| formula | space group | case | functional | remark | result |
|---|---|---|---|---|---|
| trigonal La2Pd6B (0001) | P-3m1 | 10.6 Å thick | hybrid DFT (HSE06) | - | density of states N(E) averaged over approximately EF ± 0.2 eV 0.211 states/eV per atom |
| monoclinic ordered In0.6Ga0.4Te | C2/m | - | hybrid DFT (HSE06) | - | density of states N(E) averaged over approximately EF ± 0.2 eV 0.331 states/eV per atom |
| Ti2Au2C | R-3m | - | mBEEF | - | density of states N(E) averaged over approximately EF ± 0.2 eV 0.427 states/eV per atom |
| GeBiTe3 | P21/m | - | rVV10 | - | density of states N(E) averaged over approximately EF ± 0.2 eV 0.613 states/eV per atom |
| rhombohedral Ba2IrNiZn6 (11-20) | R-3m | 9.9 Å thick | DFT (PBEsol) | - | density of states N(E) averaged over approximately EF ± 0.2 eV 0.460 states/eV per atom |
| NbW3S7Se | Cm | sheet, 2 layers | r2SCAN+D3(BJ) | - | density of states N(E) averaged over approximately EF ± 0.2 eV 0.282 states/eV per atom |
| tetragonal LaIrGe2Si (100) | I4mm | 8.8 Å thick | hybrid DFT (HSE06) | - | density of states N(E) averaged over approximately EF ± 0.2 eV 0.426 states/eV per atom |
| monoclinic WP4 (001) | C2/c | 5.4 Å thick | DFT (r2SCAN) | - | density of states N(E) averaged over approximately EF ± 0.2 eV 0.522 states/eV per atom |
| tetragonal CoTe (cobalt monotelluride) | P4/nmm | - | DFT (r2SCAN) | - | density of states N(E) averaged over approximately EF ± 0.2 eV 0.852 states/eV per atom; mean carrier speed at the Fermi energy 3.357 10⁵ m/s |
| tetragonal Pt2Ni3 (110) | I4/mmm | 3.8 Å thick | r2SCAN+rVV10 | - | density of states N(E) averaged over approximately EF ± 0.2 eV 1.273 states/eV per atom; spin polarization near the Fermi level -60.85 %; largest on-site spin moment 1.031 Bohr magnetons |
| cubic Hf2Ru6C (111) | Fm-3m | 18.3 Å thick | HISS | - | density of states N(E) averaged over approximately EF ± 0.2 eV 0.599 states/eV per atom |
| TaNi4P2 | P42/mnm | (001) surface, 7.0 Å film | r2SCAN+rVV10 | - | density of states N(E) averaged over approximately EF ± 0.2 eV 0.717 states/eV per atom |
| tetragonal TiTe (titanium(II) telluride) | P4/nmm | sheet, 2L | MS-B86bl | - | density of states N(E) averaged over approximately EF ± 0.2 eV 0.772 states/eV per atom |
| Ru2Co3 | - | (100) film, slab thickness ca. 11 Å, Miller indices {211} in the underlying cubic lattice, Ag substitution at the outermost Ru positions | DFT (PBEsol) | doubtful | density of states N(E) averaged over approximately EF ± 0.2 eV 1.390 states/eV per atom; spin polarization near the Fermi level -17.77 %; largest on-site spin moment 1.509 Bohr magnetons |
| HP-LaPdSn | - | - | WC | - | density of states N(E) averaged over approximately EF ± 0.2 eV 0.317 states/eV per atom |
| Ca4Mg | P-421c | (001) surface, 15.4 Å film | hybrid DFT (HSE06) | doubtful | density of states N(E) averaged over approximately EF ± 0.2 eV 0.867 states/eV per atom |